3C-silicon carbide, iron substituting for silicon (Fe_Si), net charge: +2, number of unpaired electrons: 2
functional: r²SCAN
Fe displacement from the ideal lattice site: 0.00 angstrom